DFT results

| formula | symmetry | method | formation energy per atom [eV per atom] |
|---|---|---|---|
| Mg2Be2Al2Te7 | C2, monoclinic | r²SCAN | -0.66 |